Calculated properties

Within PBE, SnSi₆C₇ [R3m, No. 160] (+2% biaxial strain in the (11-20) plane) is found to have an orientationally averaged effective hole mass (harmonic average) of 0.592 m₀, a strain-induced change in total energy of 13.13 meV per atom and an average of the two in-plane principal stresses (tension taken as positive) of 9.129 GPa.

LiAlS₂ (lithium aluminum sulfide) [R3m, No. 160] (on the lattice of LiAlSe2) was studied in PBEsol (remark: doubtful), where its orientationally averaged effective hole mass (harmonic average) equals 1.017 m₀.